{"formula": "C10H16MoN6", "sg": "P-1", "xc": "r2SCAN+rVV10", "atomic volume [A^3/atom]": 8.4}
{"formula": "Cs3Na2ZnF9", "sg": "P-3m1", "xc": "r2SCAN meta-GGA", "atomic volume [A^3/atom]": 16.9}